Computed values

compound & symmetry & functional & mean atomic volume [A^3/atom] \\
\hline
orthorhombic In$_{3}$GaSb$_{3}$As & Pmm2, no. 25 & optB88-vdW & 33.5 \\
YScInAl & P4mm & LDA & 21.4 \\